According to sX-LDA, a (010) slab of monoclinic InAlPAs (Cm) (slab thickness = 10.2 Å) has an ionization potential (IP) of 5.73 eV.
According to sX-LDA, the (001) surface of InGa2AlO6 (C2/c) (10.4 Å film) has an ionization potential (IP) of 7.97 eV.
According to BLYP, a (112̄0) slab of rhombohedral MgCN₂ (R3̄m) (slab thickness = 9.8 Å) has an ionization potential (IP) of 5.27 eV.
According to PBEsol, the (110) surface of half-Heusler TiRhSb (F-43m) (8.6 Å film) has an ionization potential (IP) of 4.32 eV.